{"formula": "Hf4Fe3Co", "sg": "Pmmm", "xc": "PBEsol", "volume [Å^3/atom]": 14.8}
{"formula": "SrGd2NiO5", "sg": "Immm", "case": "lattice parameters set to BaGd2NiO5 values", "xc": "PBEsol", "total magnetic moment per atom [μB per atom]": 1.69}
{"formula": "SrAuIn", "sg": "Pnma", "case": "ε_biax = +2.25% in the (001) plane, all other strains zero", "xc": "r²SCAN", "density of states within about 0.4 eV of the Fermi energy [states/eV per atom]": 0.488, "strain energy per atom [meV atom⁻¹]": 9.192, "average of the two in-plane principal stresses (tension taken as positive) [GPa]": 2.334}
{"formula": "NbWSe2Te2", "sg": "P3m1", "case": "-0.5% biaxial strain in the (0001) plane", "xc": "r²SCAN+rVV10", "strain energy per atom [meV atom⁻¹]": 0.748, "average of the two in-plane principal stresses (tension taken as positive) [GPa]": -0.905}
{"formula": "Ca3ScNSb2", "sg": "Immm", "case": "+1% uniaxial strain along [010], other dimensions held", "xc": "BEEF-vdW", "density of states within about 0.2 eV of the Fermi energy [states/eV per atom]": 0.032, "strain energy per atom [meV atom⁻¹]": 0.863, "applied uniaxial stress (σ > 0 for tension) [GPa]": 1.158}
{"formula": "Ca2BaI6", "sg": "P-31m", "case": "at 1 GPa", "xc": "HSE06", "calculated band gap [eV]": 4.34}
{"formula": "ZnNi3", "sg": "I4/mmm", "xc": "PBEsol+DMFT", "calculated band gap [eV]": 0.00}
{"formula": "BiGaCl6", "sg": "R-3", "xc": "PBEsol", "remark": "doubtful", "reciprocal of the direction-averaged inverse hole effective mass [m₀]": 1.354}
{"formula": "Na2SrMnP2O8", "sg": "P-3m1", "xc": "HSE06", "formation enthalpy [eV/atom]": -2.58}
{"formula": "NaBaVF6", "sg": "P312", "case": "biaxially strained by -1% in the (0001) plane", "xc": "HSE06", "total magnetic moment per atom [μB per atom]": 0.22}
{"formula": "β-cristobalite silicon dioxide", "sg": "I-42d", "case": "biaxially strained by +1.2% in the (100) plane", "xc": "PBEsol", "remark": "doubtful: two programs disagree under PBEsol", "reciprocal of the direction-averaged inverse hole effective mass [m₀]": 3.319}
{"formula": "Ba4NiBiO8", "sg": "Cmmm", "case": "+4.5% uniaxial strain along [001]", "xc": "MACE-MPA-0 (machine-learned potential)", "strain energy per atom [meV atom⁻¹]": 9.739, "applied uniaxial stress (σ > 0 for tension) [GPa]": 3.906}